{"formula": "Ti₂CAs", "sg": "P6₃/mmc, no. 194", "xc": "hybrid DFT (HSE06)", "incompressibility [GPa]": 191}
{"formula": "Al₂Ga₄P₅As", "sg": "P1, no. 1", "xc": "PET-OMAD-S (machine-learned potential)", "incompressibility [GPa]": 77}
{"formula": "CaY₄Pt₅", "sg": "P4/mmm, no. 123", "xc": "DFT (PBEsol)", "incompressibility [GPa]": 106}
{"formula": "YRhZnCd₃", "sg": "R3m, no. 160", "xc": "DFT (r2SCAN)", "incompressibility [GPa]": 98}
{"formula": "Hf₂TiS₄Se₂", "sg": "P3̄m1, no. 164", "xc": "DFT-LDA", "incompressibility [GPa]": 48}
{"formula": "La₅SiTe₄", "sg": "I4/m, no. 87", "xc": "MACE-MPA-0 (machine-learned potential)", "incompressibility [GPa]": 52}
{"formula": "CsKPdH₂", "sg": "I4mm, no. 107", "xc": "DFT (PBEsol)", "incompressibility [GPa]": 14}
{"formula": "Fe₅Co₄Si₃", "sg": "Imm2, no. 44", "xc": "DFT (PBEsol)", "incompressibility [GPa]": 241}